LaFBrI (space group R3m, No. 160) / HSE06+BSE (remark: doubtful) / binding energy of the lowest direct exciton: 0.947 eV / energy of the lowest bright exciton: 3.146 eV / refractive index at 589 nm with excitons: 2.127
Sr$_2$Ag$_2$AsPO$_8$ (space group Amm2, No. 38), +2% uniaxial strain along [010], other dimensions held / PBEsol / lowest optical phonon at the zone centre (negative if imaginary): 36.68 cm⁻¹ / mean electronic relative permittivity: 3.642 / long-wavelength refractive index (mean over directions): 1.908